Simulation summary

Pd2PtYb in P4/mmm, No. 123, +0.8% biaxial strain parallel to (001); SCAN+rVV10; electronic density of states near the Fermi level (within about 0.2 eV) 0.857 states/eV per atom; Fermi velocity averaged over the Fermi surface 3.765 10⁵ m/s; energy difference ΔE with respect to the unstrained lattice 1.257 meV atom⁻¹; average in-plane stress (tensile positive) 1.307 GPa
ZrSnSe2Te2 in P2/m, on the lattice of TiSnSe2Te2; optB88-vdW; electronic density of states near the Fermi level (within about 0.2 eV) 0.497 states/eV per atom
Fe6MnPt in Pmm2, No. 25, keeping the MnFe6Ni lattice; r2SCAN; electronic density of states near the Fermi level (within about 0.2 eV) 0.575 states/eV per atom; spin polarization near EF -45.64 %; highest spin magnetic moment among all atomic sites 3.333 μ_B
MnMoNbV in P4_2/mmc, No. 131; rVV10; electronic density of states near the Fermi level (within about 0.2 eV) 0.686 states/eV per atom
MoSe4Ta in C2/m, No. 12; r2SCAN+rVV10; electronic density of states near the Fermi level (within about 0.2 eV) 0.513 states/eV per atom
MgRh2Ti2Zn in C2/m, No. 12; SCAN+rVV10; electronic density of states near the Fermi level (within about 0.2 eV) 0.642 states/eV per atom
Lu3NZn in P4/mmm, No. 123; r2SCAN; electronic density of states near the Fermi level (within about 0.2 eV) 0.798 states/eV per atom
HgSSnTe in P4/mmm, No. 123, P = 2 GPa; PBEsol; electronic density of states near the Fermi level (within about 0.2 eV) 0.245 states/eV per atom; Fermi velocity averaged over the Fermi surface 8.289 10⁵ m/s
Cs2KTiF6 in Fm-3m; r2SCAN; electronic density of states near the Fermi level (within about 0.2 eV) 0.827 states/eV per atom; spin polarization near EF 100 %; highest spin magnetic moment among all atomic sites 0.904 μ_B
AgCoNi5 in R3m, No. 160; PBEsol; electronic density of states near the Fermi level (within about 0.2 eV) 1.335 states/eV per atom; spin polarization near EF -72.88 %; highest spin magnetic moment among all atomic sites 1.742 μ_B
As3MoNb in C2/m, No. 12, -2.4% biaxial strain parallel to (100); GAM; electronic density of states near the Fermi level (within about 0.2 eV) 0.494 states/eV per atom
Co2NiPdPt2 in P4mm, No. 99; r2SCAN; electronic density of states near the Fermi level (within about 0.2 eV) 0.927 states/eV per atom; spin polarization near EF -67.16 %; highest spin magnetic moment among all atomic sites 2.146 μ_B